Simulation summary

[DFT (r2SCAN)] Cr at the Σ7 symmetric tilt grain boundary of bcc Mo with boundary plane (321) and tilt axis [-111], lowest-energy site, one solute atom per 0.93 nm²: shortest Cr–Mo interatomic distance involving the solute = 2.43 Å, q_Bader of the Cr solute = 0.12 e, Hirshfeld magnetic moment on the Cr solute atom = 0.36 μ_B, site volume of the Cr solute from Voronoi tessellation = 14.3 Å^3